DFT results

Calculations on GaPdMg4 (110) [F-43m] with RPBE yield an adsorption energy of atomic chlorine at the GGA-RPBE level of -2.07 eV.